AlSe in R3m was studied in r2SCAN+rVV10, where its density equals 3.52 g/cm³, its energy above competing phases equals 7 meV/atom and its cohesive energy equals 4.04 eV/atom. FeReO₄ in P1̄, triclinic was studied in r2SCAN, where its density equals 7.54 g/cm³ and its cohesive energy equals 5.45 eV/atom. Within r2SCAN, Na2Tl4(CO3)3 in Cm is found to have a density of 5.79 g/cm³, an energy above competing phases of 36 meV/atom and a cohesive energy of 4.68 eV/atom. Zr₅Ta₃N₄ in P4mm, tetragonal was studied in r2SCAN, where its density equals 9.93 g/cm³, its energy above competing phases equals 21 meV/atom, its cohesive energy equals 7.26 eV/atom and its states at Fermi level equals 0.44 per eV per atom. Within r2SCAN, LuIrGe in P6̄2m, hexagonal is found to have a density of 13.93 g/cm³, an energy above competing phases of 14 meV/atom, a cohesive energy of 6.11 eV/atom and a states at Fermi level of 0.26 per eV per atom. Within r2SCAN+rVV10, RbBF₄ in I4̄2m, tetragonal is found to have a density of 2.81 g/cm³, an energy above competing phases of 37 meV/atom and a cohesive energy of 5.03 eV/atom. Within r2SCAN+U+rVV10, MnBr2 in Pna21 is found to have a density of 3.84 g/cm³. Experiment gives MnBr2 (CdI2 type, P-3m1) a density of 4.385 g/cm³ (298 K, pycnometry in toluene). LiZnTeCl in Pca2₁, orthorhombic was studied in r2SCAN+D4, where its density equals 3.92 g/cm³ and its energy above competing phases equals 111 meV/atom. Within r2SCAN, KCeGa8 in P4/mmm is found to have a density of 5.95 g/cm³, a cohesive energy of 3.12 eV/atom and a states at Fermi level of 0.193 per eV per atom. Within r2SCAN+U, CoMnO₂ in Pna2₁, orthorhombic is found to have a density of 4.80 g/cm³ and an energy above competing phases of 13 meV/atom. Na₂C₂O₅ in P2₁, monoclinic was studied in PBEsol, where its density equals 2.35 g/cm³. Cs3MnSiO5 in Pmc21 was studied in r2SCAN+U, where its density equals 4.31 g/cm³ and its energy above competing phases equals 71 meV/atom. NaLiSc2O4 in Imma was studied in r2SCAN, where its density equals 3.49 g/cm³, its energy above competing phases equals 44 meV/atom and its cohesive energy equals 5.90 eV/atom. CuCoO(AsO₄) in C2/c, monoclinic was studied in r2SCAN+U, where its density equals 4.95 g/cm³. Within r2SCAN, GdRh₅H₃ in P6̄m2, hexagonal is found to have a density of 10.44 g/cm³, a cohesive energy of 4.46 eV/atom and a states at Fermi level of 0.73 per eV per atom. Within r2SCAN, FeMoO4 in I41/a is found to have a density of 5.49 g/cm³, an energy above competing phases of 112 meV/atom and a cohesive energy of 5.43 eV/atom. In the lab, FeMoO4 (β (MnMoO4 type, monoclinic), C2/m) shows a density of 4.368 g/cm³ (X-ray density). CaMn₂SnS₆ in C2/m, monoclinic was studied in r2SCAN, where its density equals 3.40 g/cm³, its energy above competing phases equals 55 meV/atom and its cohesive energy equals 4.00 eV/atom. Tl3ScF6 in Imm2 was studied in r2SCAN, where its density equals 6.95 g/cm³, its energy above competing phases equals 39 meV/atom and its cohesive energy equals 4.38 eV/atom. Li₂MnO₂ in Immm, orthorhombic was studied in r2SCAN, where its density equals 3.43 g/cm³ and its cohesive energy equals 4.37 eV/atom. Within PBE, K₄CdP₂ in R3̄m, rhombohedral is found to have a density of 2.13 g/cm³, an energy above competing phases of -81 meV/atom and a cohesive energy of 1.97 eV/atom. Within PBE, K3Be2H7 in C2 is found to have a density of 1.33 g/cm³, an energy above competing phases of 7 meV/atom and a cohesive energy of 2.42 eV/atom. Within r2SCAN, ThFeCo2Ni2 in Cmmm is found to have a density of 10.16 g/cm³, a cohesive energy of 5.08 eV/atom and a states at Fermi level of 0.694 per eV per atom. Th₃PbN in Pm3̄m, cubic was studied in r2SCAN, where its density equals 12.08 g/cm³, its energy above competing phases equals 104 meV/atom, its cohesive energy equals 5.90 eV/atom and its states at Fermi level equals 1.01 per eV per atom. Sr₂RhNbO₆ in P2₁/c, monoclinic was studied in PBE, where its density equals 6.08 g/cm³, its energy above competing phases equals -17 meV/atom and its cohesive energy equals 5.87 eV/atom. TiNb₂Au in Ama2, orthorhombic was studied in r2SCAN, where its density equals 10.32 g/cm³, its energy above competing phases equals -8 meV/atom, its cohesive energy equals 5.49 eV/atom and its states at Fermi level equals 0.72 per eV per atom. Within PBEsol, Ni4PdPt in C2/m is found to have a density of 12.37 g/cm³ and a states at Fermi level of 1.57 per eV per atom. Within r2SCAN, UNiOs in Imma, orthorhombic is found to have a density of 17.05 g/cm³, an energy above competing phases of -30 meV/atom, a cohesive energy of 6.34 eV/atom and a states at Fermi level of 1.18 per eV per atom. BaSrZn₂Sn₂ in P6̄m2, hexagonal was studied in r2SCAN, where its density equals 5.46 g/cm³, its energy above competing phases equals 24 meV/atom, its cohesive energy equals 2.82 eV/atom and its states at Fermi level equals 0.32 per eV per atom. Ni₃Sb₂Te₂ in Cm, monoclinic was studied in r2SCAN, where its density equals 8.08 g/cm³, its energy above competing phases equals 60 meV/atom, its cohesive energy equals 3.58 eV/atom and its states at Fermi level equals 0.47 per eV per atom. HfCl2 in R3m was studied in r2SCAN+rVV10, where its density equals 6.67 g/cm³, its energy above competing phases equals 13 meV/atom and its cohesive energy equals 4.98 eV/atom. Within PBE, LiPbF₃ in Imma, orthorhombic is found to have a density of 7.04 g/cm³, an energy above competing phases of 46 meV/atom and a cohesive energy of 4.16 eV/atom. Within r2SCAN+rVV10, Au2Sc3F15 in P-1 is found to have a density of 4.39 g/cm³, an energy above competing phases of 30 meV/atom and a cohesive energy of 4.68 eV/atom.